The reaction Al* + 3 F* + HCOOH(g) → Al vacancy + AlF2(HCOO)(g) + HF(g) at a top Al atom (originally bonded to 5 F) on amorphous AlF3 (1.39 nm² cell) was studied in ωB97M-V//r2SCAN+rVV10 (remark: r2SCAN+rVV10 missed its lab check on which materials etch; one site of one small amorphous model), where its ΔE<sub>rxn</sub> per atom removed (overall reaction) equals 3.86 eV.
t-phase HfO<sub>2</sub> (P42/nmc) with 6.25% Er (cation-site basis) and 1.56% compensating O vacancies (O-site basis) (Hf<sub>30</sub>Er<sub>2</sub>O<sub>63</sub> SQS supercell, one configuration, matched to the polar phase's (111) plane at +2% biaxial strain, own lowest-energy orientation) was studied in r²SCAN (remark: the same calculation in r2SCAN+rVV10 missed its lab check; the tetragonal cell is distorted, and is tetragonal only on average), where its mean static relative permittivity at constant strain equals 28.6, its out-of-plane static permittivity at fixed strain, fourfold axis about 55° from the film normal equals 25.2, its lowest principal static dielectric constant at constant strain equals 19.4, its intermediate principal static κ at fixed strain equals 29.8 and its maximum principal value of the clamped static dielectric tensor (constant strain) equals 36.5.